gas-phase dissociative electron attachment e⁻ + GeH2(NMe2)2 → GeH2(NMe2) + NMe2⁻ by r2SCAN-D4//ωB97X-D3(BJ) (remark: not checked against measurements) -> thermochemical threshold energy at 0 K 2.24 eV
transition state of the gas-phase ligand exchange CoCp2 + AlCl3 → CoCpCl + AlCpCl2, doublet path, step 2 of 2 by ωB97X-D3(BJ) (remark: spin-contaminated) -> Al-C distance (bond that the reaction forms) 2.01 Å, Al-C Mayer bond order (bond that the reaction forms) 1.07
the gas-phase dissociative electron attachment e⁻ + SiHFClI → SiHClI⁻ + F by r2SCAN-D4//ωB97X-D3(BJ) (remark: not checked against measurements) -> thermochemical threshold energy at 0 K 3.92 eV
Si dangling bond (backed by three O) with added H near the interface of SiO2 on Si0.75Ge0.25(110) strained to Si, 4.3 angstroms inside the SiO₂ (amorphous) from interface 2 by HISS (remark: one site in one model; shallow levels aren't counted; a lower structure may be missing) -> stable charge across the gap of Si0.75Ge0.25 0.00 e
2H-molybdenum disulphide (No. 194), interstitial H atom, 2H polytype, at the measured lattice, charge 0, Cs symmetry, local vibrational mode: the 2nd highest of 3, a bend or wag of H across its bond to S by DFT (r2SCAN) -> isotope shift of the harmonic wavenumber (³⁴S in place of ³²S at an S 1.40 Å from the defect's H) -0.9 cm-1
alpha-quartz silicon dioxide, B atom occupying a Si lattice site paired with a N atom occupying an O lattice site, charge 0, spin 1, about C1 symmetry, nucleus: Si with 3 O at 1.59 to 1.60 Å and 1 N at 1.78 Å, 1.78 Å from the atom with the most spin by r2SCAN on HSE06 geometries (remark: the ground state is unsure; HSE06, which gave the structure, may spread the hole too far; the isotropic part lacks core polarization) -> isotropic ²⁹Si hyperfine coupling a 28.6 MHz, axial ²⁹Si hyperfine coupling b (A∥ = a + 2b) -0.70 MHz
Ir(111), with a quarter layer of O in fcc hollows (2×2), C atom (in CHO; bonded to H and O, and to O of the surface) of reacted HCHO (split into CHO (on Ir and O) and H (on Ir)), coverage 0.98 per nm² by r2SCAN on r2SCAN+rVV10 geometries (remark: other products may be lower) -> Bader charge of C (ground state) 1.62 e, Bader charge of C (with the core hole, counting its charge) 0.40 e, adsorbate's gain of Bader electrons with the core hole (which overstates the charge transfer) 1.32
gas-phase reaction ScCl2(OiPr) → ScCl2 + OiPr by ωB97M(2)//PBE0-D3(BJ) (remark: not checked against measurements) -> bond dissociation enthalpy at 298 K 501.2 kJ/mol
bare RuAl(110), C atom (bonded to 3 H and C; one of 2 alike) of intact adsorbed SiH3(NEt2), coverage 1.00 per nm² by PBEsol ΔSCF on r2SCAN+rVV10 geometries (remark: not checked against measurements; at best metastable, as a reacted form is lower) -> core-level C 1s binding-energy shift (relative to C bonded to 3 H and C in gaseous SiH3(NEt2), after adding the adsorbate-free surface's work function) -0.88 eV
single Sn atom on freestanding monolayer 1H-MoS₂ with a top-and-bottom S pair both substituted by O, at the site where it adsorbs by r2SCAN+rVV10 (remark: this method missed its lab check) -> distance from the sheet's mid-plane 3.36 Å
amorphous In₂O₃, O atom (bonded to 3 In; 3.09 Å from the defect) at interstitial H (charge +1; as a hydroxyl; nearest metals In at 2.5 Å, In at 2.6 Å, In at 2.9 Å, In at 3.1 Å and In at 3.3 Å) by DFT (r2SCAN) (remark: such values missed their lab check; a learned potential made the glass; the structure isn't a minimum in HSE06) -> quadrupole coupling C_Q of ¹⁷O -2.05 MHz, field-gradient asymmetry η 0.63
clean Ta(110), ordered monolayer of the thiol C2H6S (R-SH → RS* + ½ H2, R = ethyl), 3.72 molecules per square nanometre, with 2 in the computational cell by optB88-vdW on rev-vdW-DF2 geometries (remark: this kind of calculation missed its lab check; such changes were mostly too negative; noisy by about 0.05 eV) -> change in work function on coating -2.09 eV
interstitial O atom in the vicinity of the SiO₂/Si₃N₄ interface, host a-Si₃N₄, depth from interface 1: 0.5 Å, bonded neighbors: 2 Si at q = +1, 2 Si at q = -2 by TASK (remark: one site in one model; one charge is only metastable; the glass itself may hold the carrier; the same calculation in HSE06 missed its lab check) -> transition level above valence band of amorphous Si3N4 (+1/0) -0.23 eV
reaction of the F⁻ anion with Si(GeH₃)F₂–GeH₃ (model compound for SiGe) that cleaves the Si–Ge linkage in water, extra explicit waters: 3, etchant: 1 M, mechanism: associative by LC-ωPBE-D3(BJ)/SMD//B3LYP-D4 (remark: this method missed its lab check; the change with temperature is unreliable; ωB97M-V's barriers for Ge and SiGe are far above those from measured etch rates) -> log10 of the Eyring rate per bond in s⁻¹ (80 °C, 1 mol/L of etchant) 1.6
dissociative attachment process e + RhF₂Cl → F⁻ + RhFCl in the gas phase by r2SCAN-D4//ωB97X-D3(BJ) (remark: not checked against measurements) -> thermochemical threshold energy at 0 K 0.13 eV
gas-phase CHF₂CHF fragmenting into C₂HF₃ and atomic hydrogen, parent molecule: 1,2,2-trifluoroethyl radical by ωB97M-V//ωB97X-D3(BJ) (remark: not checked against measurements) -> bond dissociation energy at 0 K 1.82 eV
twin boundary on (415̄3) in WC-type MoP by DFT (r2SCAN) (remark: not checked against measurements) -> work of separation 2.68 J/m²
Ru (P63/mmc), Pt on Ru's site at the basal ⟨a⟩ edge dislocation, Burgers vector 1/3⟨11-20⟩, line along ⟨1-100⟩, glide plane (0001), one defect per 9.3 Å of line by r2SCAN on PBEsol geometries (remark: this method missed its lab check in other metals) -> binding energy to the dislocation (positive if they attract) 0.73 eV
V_O near the a-HfO₂/a-InGaZn₄O₇ interface, at a depth of 5.5 Å in amorphous InGaZn₄O₇ from interface 1, with 1 In and 3 Zn nearest neighbors, E_F = E_VBM of a-InGaZn₄O₇, relative to molecular O₂ by DFT (r2SCAN) (remark: one site in one model; not checked against measurements) -> formation energy (charge 0) 3.91 eV
atomic H adsorbed on Si-terminated C54-TiSi2(111) by rev-vdW-DF2 -> shortest bond from adsorbate H to surface Si 1.64 Å, shortest bond from adsorbate H to surface Ti 1.93 Å
gaseous AlH3(SMe2), name: (dimethyl sulfide)trihydridoaluminium by r2SCAN-D4//ωB97X-D3(BJ) (remark: not checked against measurements) -> vertical ionization energy 9.46 eV, adiabatic ionization energy 8.59 eV, adiabatic electron affinity (the anion is in loosely held pieces) 0.57 eV, anion vertical detachment energy (the anion is in loosely held pieces) 3.57 eV
dissociative attachment process e + NCl₂Br → Br⁻ + NCl₂ in the gas phase by CCSD(T)//ωB97X-D3(BJ) (remark: not checked against measurements) -> thermochemical threshold energy at 0 K -2.22 eV
CO adsorbed on Si(100)-(2×1) with one OH and one H per dimer, all OH on the same side of the row, coverage 0.85 per nm², reacted: its C on 2 Si, inserted into a surface bond, and in the surface 1 Si-Si bond opened by r2SCAN+rVV10 (remark: not checked against measurements; other products may be lower) -> reactive adsorption energy from the gas (negative if exothermic) -0.48 eV
clean (100)-oriented TiN surface, O atom (bonded to C; 5.3 Å above the adsorbate-free surface's top heavy atom) of intact adsorbed Mo(CO)6, areal coverage of 0.86 per square nanometer by r2SCAN+rVV10 -> bond length O-C 1.14 Å
NH₃* + O* -> NH₂* + OH* step on the Si-terminated NiSi₂(111) slab by rev-vdW-DF2 (remark: this method missed its lab check; no saddle, as the path falls straight to the products; the top lies below the separated reactants or products) -> energy of the proposed path's top above the separately adsorbed reactants -0.71 eV
the first transition state in the aqueous cleavage of the P-O bond of PO(OH)2-OSi(OH)3 (a cluster model of phosphosilicate glass) by water (helped by H3PO4), 3 further explicit waters, etchant at 1 mol/L, associative path; at this point: P-O forms and 2 H transfers by ωB97M-V/SMD//B3LYP-D4 -> P-O Wiberg bond order (bond to the leaving group) 0.75, intrinsic atomic orbital charge on the central P 2.23 e, intrinsic atomic orbital charge on the leaving O -0.97 e, P-O Wiberg bond order (forming bond) 0.54
3C-SiC (F-43m), Bi on Si's site, charge +1, no free-carrier scattering, 1e20 defects/cm³ by r2SCAN + T-matrix and Boltzmann transport (remark: this method missed its lab check on dopants that give free carriers; the defect's scattering is probably a little low) -> mean phonon-defect scattering rate (2 THz) 5.9 ns⁻¹, mean phonon-defect scattering rate (3 THz) 180 ns⁻¹, mean phonon-defect scattering rate (4 THz) 590 ns⁻¹, mean phonon-defect scattering rate (6 THz) 77 ns⁻¹, mean phonon-defect scattering rate (8 THz) 65 ns⁻¹, mean phonon-defect scattering rate (12 THz) 68 ns⁻¹
reaction HF* → F* + H* on N-terminated ε-TaN(10-11) by harmonic transition-state theory on rev-vdW-DF2 (remark: this method missed its lab check on barriers; no saddle, as the path falls straight to the products; a reactant or product has no intact minimum) -> log10 of the backward rate constant in s⁻¹ (300 °C, per site at unit coverages) -9.6
V_O in amorphous In-Ga-Zn-O (In:Ga:Zn = 2:1:2 at. ratio), 161-atom model no. 2 by DD-PBE0 + transition-state theory with r2SCAN prefactors (remark: a learned potential made the glass; not checked against measurements) -> log10 of the defect's diffusivity in cm²/s (charge +2, at 100 °C) -20.2, log10 of the defect's diffusivity in cm²/s (charge +2, at 200 °C) -16.2, log10 of the defect's diffusivity in cm²/s (charge +2, at 300 °C) -13.6, log10 of the defect's diffusivity in cm²/s (charge +2, at 400 °C) -11.8
CCHCHCCHCO adsorbed on Rh(211) by r2SCAN+rVV10//rev-vdW-DF2 (remark: the same calculation in rev-vdW-DF2 missed its lab check; the slab's lower magnetic state isn't used) -> formation energy (against CH4(g), H2O(g) and H2(g)) 6.34 eV
reaction of adsorbed Al(N(CH₃)₂)2 with adsorbed TiBr₄ to form adsorbed Al(N(CH₃)₂)2Br and TiBr₃ on the Al-terminated (110) surface of γ-TiAl by r2SCAN+rVV10//rev-vdW-DF2 (remark: the same calculation in rev-vdW-DF2 missed its lab check; the energy of spin polarization is rev-vdW-DF2's; the program warned about an electronic state; close to its periodic image, so may depend on the cell's size; a lower minimum lies just before the saddle; the slab's lower magnetic state isn't used) -> activation barrier from the separately adsorbed reactants 0.30 eV
CHCN* fragmentation step giving CH* + CN* on an Cu(111) slab by r2SCAN+rVV10//rev-vdW-DF2 (remark: not checked against measurements) -> reaction energy (each species adsorbed separately) 0.76 eV